{"compound": "hexagonal tantalum diselenide (TaSe2)", "space_group": "P6_3/mmc", "system": "sheet, thickness of 4 layers", "method": "DFT-PBE", "density of electronic states g(E) within roughly 0.2 eV on either side of the Fermi level [states/eV per atom]": 0.802}
{"compound": "hexagonal tantalum nitride (TaN)", "space_group": "P-62m", "system": "(10-10) face, slab thickness = 12.0 Å", "method": "DFT-PBEsol", "density of electronic states g(E) within roughly 0.2 eV on either side of the Fermi level [states/eV per atom]": 0.348}
{"compound": "orthorhombic Ni3Ta", "space_group": "Pmmn", "system": "(001) face, slab thickness = 9.1 Å", "method": "DFT-PBEsol", "density of electronic states g(E) within roughly 0.2 eV on either side of the Fermi level [states/eV per atom]": 0.628}
{"compound": "L10 AuNi", "system": "(110) face, slab thickness = 4.2 Å", "method": "DFT-PBE", "density of electronic states g(E) within roughly 0.2 eV on either side of the Fermi level [states/eV per atom]": 1.620, "degree of spin polarisation around EF [%]": -76.73, "highest spin moment of any atom [μB]": 0.585}